{"formula": "Cu5MnO4", "sg": "P-1", "xc": "r²SCAN+U", "volume [Å³/atom]": 12.2}
{"formula": "CaSn8", "sg": "P63/mmc", "xc": "DFT-r2SCAN", "volume [Å³/atom]": 34.5}